BaN6 (space group P21/m), arsenic-for-nitrogen substitution (site 5 of 6), 1 in 48; AM05 (remark: doubtful: it includes the strain energy of another functional's geometry); substitution energy 3.59 eV
ScPtNiGa (space group P63mc), (11-20) surface, 10.4 Å film; GGA-PBEsol; density of states within about 0.2 eV of the Fermi level 0.607 states/eV per atom